DFT results

bare Mo(110), surface Mo atom (bonded to 10 Mo, and to N and C of the adsorbate; level with the adsorbate-free surface's top heavy atom; one of 2 alike) beside intact adsorbed 1,3-dimethylimidazol-2-ylidene, coverage 0.89 per nm² by r²SCAN+rVV10 -> min. Mo-Mo bond distance 2.70 Å, longest Mo-Mo bond distance 3.16 Å, surface–adsorbate Mo–N bond length 2.11 Å, surface–adsorbate Mo–C bond length 2.43 Å